CaPtGa2 in #63, V_Ca⁰, Ca-rich
functional: DFT (r2SCAN)
defect formation energy: 2.78 eV

ZrGe2 (zirconium digermanide) in #63, V_Ge⁰, site 4c at 0 0.75 0.25, Ge-rich
functional: DFT (r2SCAN)
defect formation energy: 0.87 eV

D022 NbPd3, V_Nb⁰, Nb-rich
functional: DFT (r2SCAN)
defect formation energy: 2.56 eV

ScZrN2 in #123, V_Sc⁰, Sc-rich
functional: DFT (r2SCAN)
defect formation energy: 3.97 eV

rhodonite (manganese(II) metasilicate) in #2, V_Mn⁰, site 2i at 0.03 0.12 0.15, Mn-rich
functional: r²SCAN+U
defect formation energy: 4.33 eV

monoclinic Cr3Te4, V_Te⁰, site 4i at 0.12 0 0.45, Te-rich
functional: r²SCAN+rVV10
defect formation energy: 2.25 eV

GaAlP2 in R3m, neutral Al vacancy, Al-rich
functional: DFT (r2SCAN)
defect formation energy: 5.44 eV

NbOBr2 in C2, neutral Br vacancy, site 4c at 0.13 0.04 0.07, Br-rich
functional: r²SCAN+rVV10
defect formation energy: 2.99 eV

AgCuAl2O4 in P-6m2, neutral Ag vacancy, Ag-rich
functional: DFT (r2SCAN)
defect formation energy: 0.07 eV

LaSF (lanthanum fluoride sulfide) in #129, V_F⁰, F-rich
functional: DFT (r2SCAN)
defect formation energy: 5.92 eV

Hg3Te2Cl2 in #199, V_Te⁰, Te-rich
functional: r²SCAN+rVV10
defect formation energy: 1.53 eV

Na6WP4 in #186, V_P⁰, site 6c at 0.19 0.81 0.61, P-rich
functional: DFT (r2SCAN)
defect formation energy: 3.04 eV

chalcopyrite zinc germanium diarsenide in #122, V_Zn⁰, Zn-rich
functional: DFT (r2SCAN)
defect formation energy: 2.17 eV

La3CrWO6S3 in #176, V_S⁰, S-rich
functional: DFT (r2SCAN)
defect formation energy: 2.57 eV

YFe2Si2 in #139, V_Fe⁰, Fe-rich
functional: DFT (r2SCAN)
defect formation energy: 1.74 eV

beta-cobalt monoaluminide, V_Co⁰, Co-rich
functional: DFT (r2SCAN)
defect formation energy: 1.38 eV